Simulation summary

Within r2SCAN ΔSCF on r2SCAN+rVV10 geometries, a surface Ir atom (bonded to H and 9 Ir, and to C and B of the adsorbate; 0.1 Å above the adsorbate-free surface's top heavy atom; one of 3 alike) beside intact adsorbed BMe3 on clean Ir(111) (coverage 0.98 × 10¹⁴ cm⁻²) (remark: its lab check passed, but had no case like this; at best metastable, as a reacted form is lower) is found to have an Ir 4f7/2 binding energy (referenced to the Fermi level, calibrated to one measured line) of 60.64 eV, an Ir 4f7/2 binding energy shift relative to the substrate peak of -0.17 eV, an initial-state term of ΔE$_{B}$(Ir 4f7/2) relative to the substrate line of -0.24 eV and a relaxation contribution to the Ir 4f7/2 chemical shift with respect to the substrate peak of 0.07 eV.
Within r2SCAN+rVV10, an unsupported (001) nanosheet comprising 2 cationic layers of orthorhombic Pca21-HfO$_{2}$ (top and bottom surfaces each with 2 adsorbed H$_{2}$O per 26 Å² cell, polar direction c) (remark: not checked against measurements; it may have no barrier to the lower form; sensitive to the arrangement of H; only metastable) is found to have an electron potential energy in vacuum outside the positive polar surface minus that outside the negative one of -0.39 eV.
Lu-substituted beta-Ga$_{2}$O$_{3}$ (C2/m, Ga-site fraction 1.67%, dopant concentration 6.3×10²⁰ cm⁻³) (neutral impurity under periodic boundary conditions, site surrounded by 6 O, cell held at the undoped r2SCAN lattice, without spin-orbit coupling) was studied in r2SCAN (remark: the same calculation in HSE06 missed its lab check), where its calculated ΔE$_{g}$ on doping (host-like band edges) equals 0.064 eV.
barium-doped HfO$_{2}$, antipolar orthorhombic phase (Pbca), 6.25% of cation sites doped, 3.12% of oxygen sites vacant as compensation (-2% biaxial strain relative to the polar phase's (001) plane, lowest-energy orientation for this phase, one Hf$_{30}$Ba$_{2}$O$_{62}$ SQS cell) was studied in r2SCAN+rVV10, where its CN_eff(Ba) equals 7.0, its average length of bonds to Ba equals 2.630 angstrom, its CN_eff(Hf) equals 6.5, its average length of bonds to Hf equals 2.126 angstrom, its CN_eff(O) equals 3.2 and its average length of bonds to O equals 2.126 angstrom.